scalar-relativistic r2SCAN gives an isolated neutral Nb–Sb atom pair (lowest state found, E(AB) − E(A) − E(B)) (remark: not checked against measurements) an interaction energy (0.8 Å apart) of 603.5 eV, an interaction energy (0.9 Å apart) of 375.6 eV, an interaction energy (1 Å apart) of 244.3 eV, an interaction energy (1.1 Å apart) of 163.2 eV, an interaction energy (1.2 Å apart) of 110.4 eV and an interaction energy (1.3 Å apart) of 74.45 eV.
scalar-relativistic r2SCAN gives an isolated neutral He–Mg atom pair (lowest state found, E(AB) − E(A) − E(B)) (remark: not checked against measurements) an interaction energy (0.6 Å apart) of 63.59 eV, an interaction energy (0.7 Å apart) of 40.65 eV, an interaction energy (0.8 Å apart) of 25.96 eV, an interaction energy (0.9 Å apart) of 16.72 eV, an interaction energy (1 Å apart) of 10.95 eV and an interaction energy (1.1 Å apart) of 7.333 eV.
scalar-relativistic LDA gives an isolated neutral Be–Lu atom pair (lowest state found, E(AB) − E(A) − E(B)) (remark: not checked against measurements) an interaction energy (1 Å apart) of 36.93 eV, an interaction energy (1.1 Å apart) of 23.53 eV, an interaction energy (1.2 Å apart) of 15.34 eV, an interaction energy (1.3 Å apart) of 10.31 eV, an interaction energy (1.4 Å apart) of 7.150 eV and an interaction energy (1.5 Å apart) of 5.071 eV.
scalar-relativistic r2SCAN predicts that an isolated neutral Ta–Bi atom pair (lowest state found, E(AB) − E(A) − E(B)) (remark: not checked against measurements; lacks spin-orbit coupling, which matters here) has an interaction energy (1.2 Å apart) of 150.2 eV, an interaction energy (1.3 Å apart) of 99.86 eV, an interaction energy (1.4 Å apart) of 66.31 eV, an interaction energy (1.5 Å apart) of 43.95 eV, an interaction energy (1.6 Å apart) of 28.93 eV and an interaction energy (1.8 Å apart) of 11.45 eV.
scalar-relativistic ωB97M-V gives an isolated neutral Te–Tl atom pair (lowest state found, E(AB) − E(A) − E(B)) (remark: not checked against measurements) an interaction energy (0.4 Å apart) of 9006.7 eV, an interaction energy (0.45 Å apart) of 6320.8 eV, an interaction energy (0.5 Å apart) of 4595.4 eV, an interaction energy (0.6 Å apart) of 2591.4 eV, an interaction energy (0.7 Å apart) of 1508.6 eV and an interaction energy (0.8 Å apart) of 914.4 eV.
scalar-relativistic CCSD(T) predicts that an isolated pair of neutral Ne and Al atoms (lowest electronic state found, relative to the separate atoms) (remark: not checked against measurements) has an interaction energy (0.4 Å apart) of 634.2 eV, an interaction energy (0.45 Å apart) of 466.3 eV, an interaction energy (0.5 Å apart) of 354.7 eV, an interaction energy (0.6 Å apart) of 226.3 eV, an interaction energy (0.7 Å apart) of 149.3 eV and an interaction energy (0.8 Å apart) of 88.36 eV.
scalar-relativistic LDA predicts that an isolated neutral B–Se atom pair (lowest state found, E(AB) − E(A) − E(B)) (remark: not checked against measurements) has an interaction energy (0.1 Å apart) of 11775.0 eV, an interaction energy (0.125 Å apart) of 8143.1 eV, an interaction energy (0.15 Å apart) of 5875.0 eV, an interaction energy (0.2 Å apart) of 3345.1 eV, an interaction energy (0.25 Å apart) of 2100.7 eV and an interaction energy (0.3 Å apart) of 1425.1 eV.
scalar-relativistic MP2 gives an isolated neutral Na–Ca atom pair (lowest state found, E(AB) − E(A) − E(B)) (remark: not checked against measurements) an interaction energy (0.9 Å apart) of 88.91 eV, an interaction energy (1 Å apart) of 63.56 eV, an interaction energy (1.1 Å apart) of 45.15 eV, an interaction energy (1.2 Å apart) of 31.63 eV, an interaction energy (1.3 Å apart) of 22.24 eV and an interaction energy (1.4 Å apart) of 15.89 eV.
scalar-relativistic Hartree-Fock predicts that an isolated pair of neutral N and Cd atoms (lowest electronic state found, relative to the separate atoms) (remark: not checked against measurements) has an interaction energy (0.45 Å apart) of 946.9 eV, an interaction energy (0.5 Å apart) of 702.7 eV, an interaction energy (0.6 Å apart) of 388.9 eV, an interaction energy (0.7 Å apart) of 222.7 eV, an interaction energy (0.8 Å apart) of 134.1 eV and an interaction energy (0.9 Å apart) of 84.25 eV.
scalar-relativistic MP2 gives an isolated neutral S–W atom pair (lowest state found, E(AB) − E(A) − E(B)) (remark: not checked against measurements; lacks spin-orbit coupling, which matters here) an interaction energy (1.5 Å apart) of 7.475 eV and an interaction energy (1.6 Å apart) of 2.016 eV.
scalar-relativistic LDA gives the isolated neutral O–O diatomic system (lowest state found, E(AB) − E(A) − E(B)) (remark: not checked against measurements; the basis may hold a barely bound electron too tightly) an interaction energy (0.7 Å apart) of 33.92 eV.
scalar-relativistic ωB97M-V predicts that an isolated neutral B–Mg atom pair (lowest state found, E(AB) − E(A) − E(B)) (remark: not checked against measurements) has an interaction energy (0.7 Å apart) of 70.36 eV, an interaction energy (0.8 Å apart) of 46.29 eV, an interaction energy (0.9 Å apart) of 32.20 eV, an interaction energy (1 Å apart) of 23.29 eV, an interaction energy (1.1 Å apart) of 17.10 eV and an interaction energy (1.2 Å apart) of 12.47 eV.